Computed values

Formula	Symmetry	Case	Method	Remark	Electron affinity [eV]	measured
SiSn	Amm2	(010) surface, 16.9 Å film, hydrogen-capped	PBEsol	-	3.7	-
AlN	F-43m	(110) surface, 4.6 Å film	PBEsol	-	3.6	AlN (phase not stated): electron affinity 1.9 eV (clean surface, approximate)
ZrSeS2	No. 6	sheet, number of layers: 1	r2SCAN+rVV10	doubtful	4.8	-
alpha-cristobalite germania	No. 92	(001) surface plane, thickness t = 7.3 Å	PBEsol	-	6.0	-
ordered AlSe0.5S0.5	-	sheet	r2SCAN	-	3.9	-
ordered Ti0.5Zr0.5O2	No. 113	(100) surface plane, thickness t = 9.5 Å	PBE	-	4.5	-
SrZrO2	No. 160	(11-20) surface plane, thickness t = 5.5 Å	r2SCAN	-	2.5	-
SnSi2	P3m1	(11-20) surface, 4.1 Å film, hydrogen-capped	PBE	-	3.1	-
GeSb2Se2Te2	No. 160	sheet, number of layers: 1	rev-vdW-DF2	doubtful	5.1	-
molybdenum diselenide	-	sheet	PBE0@PBE	-	3.2	-
YInN2	R-3m	(11-20) surface, 3.4 Å film	PBE	-	3.4	-
InGaAl2N4	Cm	(010) surface, 8.1 Å film	PBEsol	-	4.0	-
2H-tungsten ditelluride	No. 194	sheet, layer count 2	PBE0@PBE	-	3.1	-
beta-GaAlO3	-	(001) surface plane, thickness t = 22.4 Å	PBE	-	5.5	-
LiMgAs	No. 129	(100) surface plane, thickness t = 11.8 Å	r2SCAN	-	3.6	-
γ-stannous fluoride	No. 92	(001) surface plane, thickness t = 10.2 Å	HSE06	-	2.2	-